Computed values

Crystal	Space group	Functional	Result
monoclinic intermetallic ZrCoZn3	P2_1/m, No. 11	DFT (r2SCAN)	Fermi-level DOS projected onto Zr 4d orbitals (per eV per Zr atom) 1.03; Fermi-level DOS projected onto Co 3d orbitals (per eV per Co atom) 0.59; Fermi-level DOS projected onto Zn 3d orbitals (per eV per Zn atom) 0.013
rhombohedral thallium strontium calcium bromide Tl2SrCaBr6	R3, No. 146	r²SCAN+rVV10	E_f -1.8 eV per atom
triclinic titanium tungsten oxide Ti7W6O30	P1, No. 1	r²SCAN+U	stiffness coefficient c45 -1.6 GPa; stiffness coefficient c46 5.2 GPa; stiffness coefficient c56 3.7 GPa
orthorhombic intermetallic Ca3Ag2Zn9	Immm, No. 71	DFT (r2SCAN)	width of the hyperbolic frequency range 0.00 eV; absorptive part ε2 of the interband dielectric function averaged from 800 to 2500 nm 48
rhombohedral rhodium bismuth sulfide Rh3Bi2S2	R-3m, No. 166	DFT (r2SCAN)	electric field gradient (EFG) Vzz at rhodium nuclei -5.76 ×10²¹ V/m²; electric field gradient asymmetry η at the rhodium nucleus 0.57; electric field gradient (EFG) Vzz at sulfur nuclei -0.34 ×10²¹ V/m²; electric field gradient asymmetry η at the sulfur nucleus 0.00; magnitude of the S quadrupole coupling constant 0.571 MHz; highest S NQR frequency 0.285 MHz
cubic ReTeS	F-43m, No. 216	r²SCAN shifted to the HSE06 gap+SOC	α_dir(589 nm) 28 per μm; ideal solar cell efficiency for a 0.5 μm thick absorber with direct absorption only 8.7 %
tetragonal hafnium indium antimonide Hf2InSb3	P-4m2, No. 115	hybrid DFT (HSE06)	theoretical VBM–CBM gap 0.0 eV
KSnH	P21/m	r²SCAN+rVV10	electron effective mass along the b axis 0.077 m_e; effective electron mass at 13° to the ab-plane normal 0.23 m_e; effective mass of electrons at an angle of 13° to the crystallographic a axis 3.0 m_e